DFT results

Q: What does revPBE give for YTe (P$\bar{6}$m2)?
A: The E$_{form}$ is -1.3 eV/atom.

Q: What does SevenNet-l3i5 (machine-learned potential) give for PbSiCSn (P3m1) (remark: doubtful: it includes the strain energy of another functional's geometry)?
A: The E$_{form}$ is 0.5 eV/atom.

Task: estimate the PET-MAD-S 1.6 (machine-learned potential) result for ZnSiN$_2$ (P2$_1$/c).
Answer: E$_{form}$ -0.9 eV/atom

Task: estimate the DFT (PBE) result for GaAu (Pnma) (remark: doubtful: it includes the strain energy of another functional's geometry).
Answer: E$_{form}$ -0.2 eV/atom

Task: estimate the WC result for AlCuC$_2$O$_6$ (R$\bar{3}$).
Answer: E$_{form}$ -1.7 eV/atom

Q: What does WC give for Mg$_3$BeO$_4$ (I$\bar{4}$2m)?
A: The E$_{form}$ is -2.7 eV/atom.

Q: What does DFT (PBEsol) give for Li$_2$SiO$_3$ (Cmc2$_1$)?
A: The E$_{form}$ is -2.6 eV/atom.
Experimentally, it has a formation enthalpy of -1648.1 kJ/mol (298 K).

Q: What does SCAN give for Ge$_2$Ga$_2$Se$_5$ (P$\bar{3}$m1) (remark: doubtful: it includes the strain energy of another functional's geometry)?
A: The E$_{form}$ is -0.3 eV/atom.

Q: What does DFT (r2SCAN) give for AuLi$_3$I$_4$ (I4/mmm) (remark: doubtful: it includes the strain energy of another functional's geometry)?
A: The E$_{form}$ is -1.1 eV/atom.

Task: estimate the DFT (PBE) result for Fe2PtNi (Pmm2) (remark: doubtful: it includes the strain energy of another functional's geometry).
Answer: E$_{form}$ -0.1 eV/atom

Q: What does DFT (PBEsol) give for AuLiBr$_2$ (R$\bar{3}$m)?
A: The E$_{form}$ is -0.7 eV/atom.

Q: What does DFT (PBE) give for Zr$_3$BaO$_6$ (P4/mmm) (remark: doubtful: it includes the strain energy of another functional's geometry)?
A: The E$_{form}$ is -2.8 eV/atom.